AuAg₃ (010) [C2/m], 5.7 Å thin film; PET-OMat-S (machine-learned potential); E_surf 0.86 J/m^2
Ti₂CuH₂ (100) [I4/mmm], 4.7 Å thin film; HSE06; electronic density of states near the Fermi level (within about 0.2 eV) 0.482 states/eV per atom
MoPtPdNi [P4mm], Fe substituting for Pt, 1 in 8; PBEsol; a-axis lattice constant 2.696 Å; lattice parameter c 7.510 Å; average distance from the dopant site to its 12 nearest neighbors 2.720 Å; volume change per atom -0.680 %
MgPt₂Si₂ (100) [C2/m], 9.9 Å thin film; r2SCAN; E_surf 1.42 J/m^2
Nb3Te4 [P63/m], Ag substituting for Nb, 1 in 12; HSE06; substitution energy E_sub 1.84 eV
BaSrPd₂Pb₆ [Amm2]; PBEsol; mean atomic volume 28.8 Å³/atom
L12 Au₃Cu, substitutional Ga on the Cu site, Ga doping level: 12.5%; OFR2; electronic density of states near the Fermi level (within about 0.4 eV) 0.310 states/eV per atom
Ba₂CuZn₃Sn₄ [C222], substitutional Ge on the Sn site (site 1 of 3), sublattice concentration 1/12; r2SCAN+SOC; substitution energy E_sub 0.25 eV